Simulation summary

ordered In0.4Al0.6P0.4As0.6 [R3m], neutral phosphorus antisite on the arsenic site (PAs) (site 2 of 3), 30-atom cell, from the pure elements | DFT-PBEsol | ΔEf: -0.13 eV